First-principles data

VASP (PBEsol) run on B-doped Pt Σ5(310) grain boundary finished: grain boundary energy per unit area = 0.490 J m⁻², embrittlement potency = 0.070 eV per solute, segregation energy of the most weakly bound solute = -0.878 eV, dilation perpendicular to the boundary plane = 0.615 Å
PBE run on Al Σ5(210) CSL boundary with two atoms of copper finished: grain boundary energy per unit area = -0.007 J m⁻², segregation energy E_seg = -0.619 eV per solute, segregation energy of the most weakly bound solute = -0.635 eV, dilation perpendicular to the boundary plane = 0.952 Å
PBE run on (B, Zr)-codoped Σ5(310) GB in Ir finished: grain boundary energy per unit area = -0.679 J m⁻², work of separation per unit area = 4.74 J m⁻², segregation energy of the most weakly bound solute = -1.40 eV, dilation perpendicular to the boundary plane = 1.22 Å
VASP (PBEsol) run on Ru Σ7(21-30) with two B finished: grain boundary energy per unit area = -0.609 J m⁻², embrittlement potency = -0.194 eV per solute, dilation perpendicular to the boundary plane = 0.434 Å
VASP (PBEsol) run on Ag Σ5(310) with Be and C finished: grain boundary energy per unit area = -0.692 J m⁻², work of separation per unit area = 1.89 J m⁻², dilation perpendicular to the boundary plane = 0.841 Å
PBE run on Ge-decorated Σ7(21-30) boundary of Zr finished: grain boundary energy per unit area = 0.364 J m⁻², segregation energy E_seg = -0.564 eV per solute, segregation energy of the most weakly bound solute = -0.564 eV, dilation perpendicular to the boundary plane = 0.412 Å
VASP (PBEsol) run on Co Σ5(310) CSL boundary with two atoms of boron finished: grain boundary energy per unit area = -1.02 J m⁻², work of separation per unit area = 5.56 J m⁻², dilation perpendicular to the boundary plane = 0.664 Å
Our DFT code (PBE) run on B-doped Cu Σ5(310) grain boundary finished: grain boundary energy per unit area = -0.072 J m⁻², work of separation per unit area = 2.96 J m⁻², segregation energy of the most weakly bound solute = -1.25 eV, dilation perpendicular to the boundary plane = 0.480 Å
PBE run on (B, N)-codoped Σ5(310) GB in Mo finished: grain boundary energy per unit area = -1.21 J m⁻², embrittlement potency = -0.048 eV per solute, segregation energy of the most weakly bound solute = -2.18 eV, dilation perpendicular to the boundary plane = 0.545 Å
PBE run on Σ7(21-30) GB in Zr with co-segregated Be and Ni finished: grain boundary energy per unit area = -0.366 J m⁻², segregation energy E_seg = -1.29 eV per solute, segregation energy of the most weakly bound solute = -1.17 eV, dilation perpendicular to the boundary plane = 0.541 Å
PBE run on (B, Be)-codoped Σ5(310) GB in V finished: grain boundary energy per unit area = -0.698 J m⁻², segregation energy E_seg = -1.65 eV per solute, embrittlement potency = -0.937 eV per solute, segregation energy of the most weakly bound solute = -0.837 eV
Our DFT code (PBE) run on Pd Σ11(113) with Y finished: grain boundary energy per unit area = 0.188 J m⁻², segregation energy E_seg = -0.285 eV per solute, segregation energy of the most weakly bound solute = -0.285 eV, dilation perpendicular to the boundary plane = 0.730 Å
VASP (PBEsol) run on Al Σ5(310) with two Co finished: grain boundary energy per unit area = -0.179 J m⁻², work of separation per unit area = 2.28 J m⁻², dilation perpendicular to the boundary plane = 0.843 Å
VASP (PBEsol) run on Ti Σ7(21-30) with Si finished: grain boundary energy per unit area = 0.409 J m⁻², segregation energy E_seg = -0.313 eV per solute, segregation energy of the most weakly bound solute = -0.313 eV, dilation perpendicular to the boundary plane = 0.397 Å
PBE run on Ca-doped Ir Σ5(310) grain boundary finished: grain boundary energy per unit area = -0.180 J m⁻², segregation energy E_seg = -2.64 eV per solute, embrittlement potency = 1.10 eV per solute, segregation energy of the most weakly bound solute = -2.64 eV
Our DFT code (PBE) run on Ni Σ5(310) CSL boundary with two atoms of chlorine finished: grain boundary energy per unit area = -2.93 J m⁻², segregation energy E_seg = -2.57 eV per solute, embrittlement potency = 2.16 eV per solute
PBE run on Ca-doped Cu Σ5(310) grain boundary finished: grain boundary energy per unit area = -0.629 J m⁻², segregation energy E_seg = -1.95 eV per solute, segregation energy of the most weakly bound solute = -1.95 eV, dilation perpendicular to the boundary plane = 1.39 Å
Our DFT code (PBE) run on Si-doped Pd Σ5(310) grain boundary finished: grain boundary energy per unit area = -0.089 J m⁻², embrittlement potency = -0.707 eV per solute, segregation energy of the most weakly bound solute = -1.51 eV, dilation perpendicular to the boundary plane = 0.725 Å
VASP (PBEsol) run on Al Σ5(310) with Ca and H finished: grain boundary energy per unit area = -0.603 J m⁻², segregation energy E_seg = -0.930 eV per solute, dilation perpendicular to the boundary plane = 1.34 Å
Our DFT code (PBE) run on Ir Σ5(310) with Y finished: grain boundary energy per unit area = -0.367 J m⁻², segregation energy E_seg = -2.84 eV per solute, embrittlement potency = -0.069 eV per solute, segregation energy of the most weakly bound solute = -2.84 eV
VASP (PBEsol) run on Zr-doped Ni Σ5(310) grain boundary finished: grain boundary energy per unit area = -0.247 J m⁻², segregation energy E_seg = -1.99 eV per solute, embrittlement potency = -0.900 eV per solute, segregation energy of the most weakly bound solute = -1.99 eV
Our DFT code (PBE) run on Al Σ11(113) with two B finished: grain boundary energy per unit area = -0.227 J m⁻², segregation energy E_seg = -0.585 eV per solute, dilation perpendicular to the boundary plane = 0.510 Å
Our DFT code (PBE) run on (B, Zr)-codoped Σ5(210) GB in Cu finished: grain boundary energy per unit area = -0.849 J m⁻², work of separation per unit area = 3.06 J m⁻², dilation perpendicular to the boundary plane = 1.02 Å
Our DFT code (PBE) run on Ta-doped Cu Σ5(310) grain boundary finished: grain boundary energy per unit area = 0.028 J m⁻², segregation energy E_seg = -1.12 eV per solute, embrittlement potency = -0.906 eV per solute, segregation energy of the most weakly bound solute = -1.12 eV